Relaxed structures from a DFT study of Al(Me-amd)Cl2 adsorbed on Al/Cu-terminated θ-CuAl2(101)

They can include metastable forms and reference structures, such as a clean host or a free molecule. Learned potentials proposed many of the starting structures, and made any amorphous part.

A slab (Al49C4Cl2Cu24H9N2), relaxed in rev-vdW-DF2 with the first 30 atoms held:
90
Lattice="12.0884 0 0 -3.0221 11.6434 0 0 0 25" pbc="T T F"
Al 3.979 2.763 6
Al 10.023 2.763 6
Al 0.957 6.644 6
Al 7.001 6.644 6
Al -2.065 10.525 6
Al 3.979 10.525 6
Cu 0 1.254 6.348
Cu 6.044 1.254 6.348
Cu 3.022 5.135 6.348
Cu 9.066 5.135 6.348
Cu 0 9.016 6.348
Cu 6.044 9.016 6.348
Al 0.957 3.626 6.696
Al 7.001 3.626 6.696
Al 3.979 7.507 6.696
Al 10.023 7.507 6.696
Al 0.957 11.388 6.696
Al 7.001 11.388 6.696
Al 2.065 1.235 7.896
Al 8.11 1.235 7.896
Al -0.957 5.116 7.896
Al 5.088 5.116 7.896
Al 2.065 8.997 7.896
Al 8.11 8.997 7.896
Cu 3.022 3.607 8.244
Cu 9.066 3.607 8.244
Cu 0 7.488 8.244
Cu 6.044 7.488 8.244
Cu 3.022 11.369 8.244
Cu 9.066 11.369 8.244
Al 5.078 2.098 8.575
Al 11.113 2.07 8.603
Al 2.038 5.957 8.576
Al 8.093 5.961 8.592
Al -0.973 9.838 8.597
Al 5.048 9.839 8.596
Al 0.957 3.585 9.734
Al 4.003 7.42 9.698
Al 0.945 11.369 9.724
Al 7.023 3.566 9.754
Al 10.034 7.442 9.767
Al 7 11.32 9.755
Cu 9.061 2.035 10.146
Cu 2.991 2.074 10.124
Cu -0.023 5.921 10.143
Cu 6.039 5.909 10.143
Cu 9.038 9.8 10.141
Cu 2.973 9.827 10.212
Al 0.933 0.531 10.489
Al 7.022 0.486 10.51
Al 4.001 4.366 10.496
Al 10.032 4.362 10.505
Al 0.954 8.239 10.538
Al 7.017 8.236 10.511
Al 5.048 1.981 11.588
Al 2.016 5.825 11.629
Al -1.038 9.784 11.624
Al 5.068 9.751 11.617
Al 11.103 2.001 11.694
Al 8.06 5.862 11.661
Cu 2.997 0.468 11.946
Cu 3.093 8.101 11.913
Cu 9.097 0.421 12.045
Cu 0.02 4.29 12.02
Cu 6.071 4.277 12.032
Cu 9.088 8.18 12.037
Al 7.727 2.513 12.322
Al 4.699 6.34 12.345
Al -1.379 6.363 12.347
Al 1.588 10.339 12.347
Al 7.725 10.285 12.347
Al 1.759 2.609 12.394
H 1.174 8.185 14.235
N 1.971 10.128 14.231
Al 3.274 0.74 14.274
Cl 2.702 2.949 14.66
H 2.897 8.222 14.672
C 1.939 8.759 14.779
N 5.081 0.67 14.942
C 2.555 11.082 14.997
H 6.844 1.805 15.314
H 5.322 2.719 15.312
C 5.783 1.769 15.606
Cl -0.966 11.247 15.636
H 4.575 11.394 15.597
H 1.644 8.779 15.839
H 4.025 9.718 15.807
C 3.719 10.765 15.889
H 5.721 1.676 16.703
H 3.49 10.996 16.941

A slab (Al49C4Cl2Cu24H9N2), relaxed in rev-vdW-DF2 with the first 30 atoms held:
90
Lattice="12.0884 0 0 -3.0221 11.6434 0 0 0 25" pbc="T T F"
Al 3.979 2.763 6
Al 10.023 2.763 6
Al 0.957 6.644 6
Al 7.001 6.644 6
Al -2.065 10.525 6
Al 3.979 10.525 6
Cu 0 1.254 6.348
Cu 6.044 1.254 6.348
Cu 3.022 5.135 6.348
Cu 9.066 5.135 6.348
Cu 0 9.016 6.348
Cu 6.044 9.016 6.348
Al 0.957 3.626 6.696
Al 7.001 3.626 6.696
Al 3.979 7.507 6.696
Al 10.023 7.507 6.696
Al 0.957 11.388 6.696
Al 7.001 11.388 6.696
Al 2.065 1.235 7.896
Al 8.11 1.235 7.896
Al -0.957 5.116 7.896
Al 5.088 5.116 7.896
Al 2.065 8.997 7.896
Al 8.11 8.997 7.896
Cu 3.022 3.607 8.244
Cu 9.066 3.607 8.244
Cu 0 7.488 8.244
Cu 6.044 7.488 8.244
Cu 3.022 11.369 8.244
Cu 9.066 11.369 8.244
Al 5.06 2.077 8.573
Al 11.115 2.08 8.586
Al 2.046 5.954 8.582
Al 8.073 5.962 8.584
Al -0.976 9.837 8.602
Al 5.075 9.86 8.584
Al 7.027 3.537 9.706
Al 3.981 7.479 9.692
Al 0.961 11.354 9.731
Al 0.969 3.558 9.765
Al 10.022 7.439 9.75
Al 7.019 11.326 9.759
Cu 2.997 2.03 10.137
Cu 9.063 2.026 10.142
Cu -0.025 5.919 10.143
Cu 2.982 9.834 10.146
Cu 9.042 9.795 10.146
Cu 6.009 5.931 10.191
Al 0.956 0.486 10.497
Al 7.019 0.484 10.506
Al 3.986 4.314 10.509
Al 10.057 4.341 10.502
Al 0.95 8.267 10.496
Al 6.977 8.267 10.517
Al 8.087 5.85 11.578
Al 2.008 5.884 11.586
Al 5.025 1.924 11.669
Al 11.084 1.983 11.663
Al -1.034 9.755 11.656
Al 5.012 9.765 11.679
Cu 6.09 4.21 11.925
Cu 3.071 8.197 11.923
Cu 3.031 0.402 12.007
Cu 9.093 0.406 12.033
Cu 0.036 4.302 12.045
Cu 9.07 8.168 12.026
Al 1.649 2.478 12.338
Al 7.711 2.466 12.341
Al 4.625 6.349 12.272
Al -1.38 6.373 12.336
Al 1.584 10.221 12.412
Al 7.688 10.247 12.358
H 6.905 6.764 14.218
N 4.827 6.426 14.253
Al 3.637 8.292 14.263
H 4.274 3.823 14.745
Cl 1.779 9.834 14.71
H 6.465 5.12 14.757
C 6.177 6.184 14.804
C 3.772 5.885 14.98
H 1.018 5.62 15.11
N 2.808 6.757 15.14
C 3.785 4.481 15.48
Cl 5.065 9.376 15.464
H 0.865 7.318 15.634
H 2.772 4.112 15.684
C 1.5 6.426 15.688
H 6.224 6.542 15.844
H 4.367 4.42 16.416
H 1.582 6.115 16.74

A slab (Al49C4Cl2Cu24H9N2), relaxed in rev-vdW-DF2 with the first 30 atoms held:
90
Lattice="12.0884 0 0 -3.0221 11.6434 0 0 0 25" pbc="T T F"
Al 3.979 2.763 6
Al 10.023 2.763 6
Al 0.957 6.644 6
Al 7.001 6.644 6
Al -2.065 10.525 6
Al 3.979 10.525 6
Cu 0 1.254 6.348
Cu 6.044 1.254 6.348
Cu 3.022 5.135 6.348
Cu 9.066 5.135 6.348
Cu 0 9.016 6.348
Cu 6.044 9.016 6.348
Al 0.957 3.626 6.696
Al 7.001 3.626 6.696
Al 3.979 7.507 6.696
Al 10.023 7.507 6.696
Al 0.957 11.388 6.696
Al 7.001 11.388 6.696
Al 2.065 1.235 7.896
Al 8.11 1.235 7.896
Al -0.957 5.116 7.896
Al 5.088 5.116 7.896
Al 2.065 8.997 7.896
Al 8.11 8.997 7.896
Cu 3.022 3.607 8.244
Cu 9.066 3.607 8.244
Cu 0 7.488 8.244
Cu 6.044 7.488 8.244
Cu 3.022 11.369 8.244
Cu 9.066 11.369 8.244
Al 5.067 2.083 8.575
Al 11.107 2.078 8.589
Al 8.067 5.948 8.591
Al 2.042 5.957 8.581
Al -0.972 9.848 8.591
Al 5.08 9.859 8.585
Al 7.027 3.543 9.716
Al 0.965 3.558 9.745
Al 10.011 7.447 9.73
Al 3.956 7.49 9.71
Al 0.97 11.349 9.739
Al 7.022 11.329 9.769
Cu 3.01 2.036 10.149
Cu 3.004 9.82 10.133
Cu 9.053 9.805 10.136
Cu 9.06 2.03 10.15
Cu -0.025 5.943 10.157
Cu 6.021 5.952 10.213
Al 0.958 0.494 10.507
Al 7.019 0.486 10.512
Al 4.025 4.352 10.53
Al 10.059 4.364 10.518
Al 0.933 8.305 10.454
Al 7.018 8.262 10.515
Al 2.062 5.879 11.526
Al 8.167 5.885 11.583
Al 5.053 1.963 11.653
Al 11.084 1.998 11.665
Al 5.029 9.739 11.669
Al -1.026 9.767 11.67
Cu 3.042 0.419 12.04
Cu 9.1 0.396 12.04
Cu 6.137 4.246 11.953
Cu 0.036 4.329 12.012
Cu 2.978 8.222 11.987
Cu 9.11 8.18 12.019
Al 1.646 2.507 12.323
Al 4.748 6.604 12.309
Al 1.655 10.277 12.335
Al 7.733 2.468 12.362
Al -1.141 6.604 12.405
Al 7.726 10.26 12.351
H 6.914 7.299 14.031
N 5.108 6.234 14.16
Al 2.428 7.562 14.216
Cl 0.17 7.475 14.508
H 7.128 5.645 14.642
C 6.46 6.523 14.666
N 2.94 5.765 14.794
C 4.248 5.564 14.957
H 1.005 5 15.062
H 2.29 3.826 15.393
C 2.003 4.882 15.497
H 4.433 3.583 15.719
H 6.412 6.924 15.689
Cl 3.183 8.801 15.815
C 4.747 4.603 15.995
H 5.837 4.606 16.071
H 1.943 5.133 16.57
H 4.312 4.821 16.981

A slab (Al49C4Cl2Cu24H9N2), relaxed in rev-vdW-DF2 with the first 30 atoms held:
90
Lattice="12.0884 0 0 -3.0221 11.6434 0 0 0 25" pbc="T T F"
Al 3.979 2.763 6
Al 10.023 2.763 6
Al 0.957 6.644 6
Al 7.001 6.644 6
Al -2.065 10.525 6
Al 3.979 10.525 6
Cu 0 1.254 6.348
Cu 6.044 1.254 6.348
Cu 3.022 5.135 6.348
Cu 9.066 5.135 6.348
Cu 0 9.016 6.348
Cu 6.044 9.016 6.348
Al 0.957 3.626 6.696
Al 7.001 3.626 6.696
Al 3.979 7.507 6.696
Al 10.023 7.507 6.696
Al 0.957 11.388 6.696
Al 7.001 11.388 6.696
Al 2.065 1.235 7.896
Al 8.11 1.235 7.896
Al -0.957 5.116 7.896
Al 5.088 5.116 7.896
Al 2.065 8.997 7.896
Al 8.11 8.997 7.896
Cu 3.022 3.607 8.244
Cu 9.066 3.607 8.244
Cu 0 7.488 8.244
Cu 6.044 7.488 8.244
Cu 3.022 11.369 8.244
Cu 9.066 11.369 8.244
Al 5.064 2.067 8.587
Al 11.101 2.075 8.589
Al 2.053 5.958 8.604
Al 8.094 5.979 8.579
Al -0.977 9.839 8.59
Al 5.07 9.848 8.583
Al 6.982 3.604 9.695
Al 3.984 7.478 9.733
Al 7.031 11.302 9.72
Al 0.959 3.557 9.752
Al 10.038 7.451 9.761
Al 0.966 11.323 9.762
Cu 2.998 2.038 10.146
Cu -0.016 5.92 10.141
Cu 6.002 5.958 10.148
Cu 3.002 9.808 10.13
Cu 9.061 9.791 10.147
Cu 9.046 2.041 10.183
Al 0.982 0.466 10.511
Al 7.013 0.473 10.537
Al 3.961 4.392 10.485
Al 10.035 4.365 10.51
Al 0.954 8.265 10.495
Al 7.013 8.261 10.503
Al 5.041 1.995 11.617
Al 11.122 1.99 11.609
Al 2.014 5.895 11.641
Al 8.056 5.868 11.605
Al -1.007 9.746 11.669
Al 5.024 9.707 11.669
Cu 6.032 4.311 11.928
Cu 9.127 0.343 11.957
Cu 3.053 0.42 12.038
Cu 0.033 4.305 12.034
Cu 3.028 8.19 11.998
Cu 9.085 8.159 12.045
Al 7.768 2.671 12.245
Al 1.674 2.516 12.346
Al -1.347 6.389 12.331
Al 1.665 10.266 12.348
Al 4.655 6.404 12.41
Al 7.727 10.227 12.351
Cl 8.358 2.404 14.346
Al 5.781 4.395 14.257
N 4.822 6.194 14.492
H 2.753 5.905 14.714
H 6.919 8.56 14.908
N 6.901 5.727 15.134
C 5.986 6.666 15.102
H 8.689 6.871 15.129
H 3.274 7.563 15.086
C 3.551 6.501 15.18
H 8.883 5.1 15.276
H 5.245 8.642 15.516
Cl 4.825 3.038 15.598
C 8.267 5.957 15.574
C 6.177 8.068 15.565
H 3.616 6.219 16.242
H 6.578 8.098 16.589
H 8.3 6.045 16.673

A slab (Al49C4Cl2Cu24H9N2), relaxed in rev-vdW-DF2 with the first 30 atoms held:
90
Lattice="12.0884 0 0 -3.0221 11.6434 0 0 0 25" pbc="T T F"
Al 3.979 2.763 6
Al 10.023 2.763 6
Al 0.957 6.644 6
Al 7.001 6.644 6
Al -2.065 10.525 6
Al 3.979 10.525 6
Cu 0 1.254 6.348
Cu 6.044 1.254 6.348
Cu 3.022 5.135 6.348
Cu 9.066 5.135 6.348
Cu 0 9.016 6.348
Cu 6.044 9.016 6.348
Al 0.957 3.626 6.696
Al 7.001 3.626 6.696
Al 3.979 7.507 6.696
Al 10.023 7.507 6.696
Al 0.957 11.388 6.696
Al 7.001 11.388 6.696
Al 2.065 1.235 7.896
Al 8.11 1.235 7.896
Al -0.957 5.116 7.896
Al 5.088 5.116 7.896
Al 2.065 8.997 7.896
Al 8.11 8.997 7.896
Cu 3.022 3.607 8.244
Cu 9.066 3.607 8.244
Cu 0 7.488 8.244
Cu 6.044 7.488 8.244
Cu 3.022 11.369 8.244
Cu 9.066 11.369 8.244
Al 5.081 2.106 8.575
Al 11.113 2.076 8.602
Al 2.056 5.971 8.583
Al 8.091 5.953 8.591
Al -0.966 9.838 8.592
Al 5.043 9.834 8.587
Al 0.961 3.588 9.729
Al 6.999 11.319 9.749
Al 0.953 11.381 9.707
Al 7.022 3.566 9.766
Al 4.001 7.434 9.764
Al 10.031 7.44 9.761
Cu 9.052 2.035 10.145
Cu 2.992 2.067 10.144
Cu -0.027 5.921 10.126
Cu 6.037 5.909 10.141
Cu 9.041 9.802 10.138
Cu 2.988 9.801 10.198
Al 0.961 0.506 10.511
Al 6.999 0.483 10.52
Al 4.013 4.365 10.489
Al 10.011 4.38 10.495
Al 0.986 8.212 10.49
Al 7.028 8.221 10.505
Al 5.046 1.997 11.622
Al 11.086 2.011 11.649
Al 2.018 5.814 11.613
Al -1.017 9.743 11.589
Al 5.08 9.757 11.575
Al 8.054 5.865 11.671
Cu 9.102 0.422 12.035
Cu 3.045 0.45 11.981
Cu -0.008 4.314 11.994
Cu 6.08 4.274 12.045
Cu 3.088 8.095 12.038
Cu 9.094 8.18 12.038
Al 1.587 10.31 12.225
Al -1.371 6.375 12.345
Al 7.7 10.258 12.328
Al 7.705 2.483 12.356
Al 1.642 2.564 12.378
Al 4.716 6.319 12.357
Cl 2.227 9.355 14.118
Al 3.269 1.001 14.252
H 3.124 4.414 14.38
N 2.067 2.603 14.463
H 1.431 4.604 14.898
H -1.982 10.216 14.932
H -0.603 2.953 14.96
C 2.321 3.96 14.979
N 1.605 0.561 15.19
C 1.168 1.797 15.167
C -2.149 11.04 15.643
Cl 4.873 1.177 15.652
C -0.099 2.34 15.726
H 8.857 11.218 15.712
H 2.659 3.914 16.026
H 11.311 1.551 16.07
H 0.124 3.003 16.577
H -1.77 10.72 16.626
